Computed values

fcc Ir(111) / ~20 Å melt-quenched TaN / fcc Ir(111) junction, lowest-energy of 3 small samples, listed bottom to top, close-packed rows parallel, both leads aligned
functional: GGA-PBEsol
remark: the same calculation in r2SCAN missed its lab check; a learned potential made the glass
W_sep (rigid) at the weakest rigid cut: 4.27 J/m^2
work of separation after relaxation at the weakest rigid cleavage plane: 4.02 J/m^2
rigid-cut work of separation, lower Ir/TaN: 6.20 J/m^2
rigid work of separation between the TaN and the upper Ir: 6.27 J/m^2